crystal & space group & functional & result \\
\hline
KBa3AgHgSb2 & Pmm2 & r2SCAN & B$_{0}$ 26 GPa \\
ZrHgCd$_{2}$ & P4/mmm, #123 & r2SCAN & logarithmic moment ω$_{log}$ of the Eliashberg spectral function at the r2SCAN level 9.9 meV; defect-free London length λ$_{L}$ with the r2SCAN functional 52 nm; r2SCAN superconducting coherence length in the clean limit 1140 nm; λ⟨ω²⟩ (r2SCAN) 65 meV²; depairing critical current density in the clean limit 3 MA/cm² \\
Tb$_{3}$HfS$_{6}$ & Pnnm, #58 & PBEsol & Hubbard-I f-to-conduction-band excitation energy 3.6 eV \\
BaLaAgO2 & Cmcm & r2SCAN & formation energy from the elements -2.34 eV/atom \\